{"compound": "wolframite-type InVO4", "space_group": "P2/c", "method": "r²SCAN+rVV10", "magnetization M [μ_B/atom]": 0.00}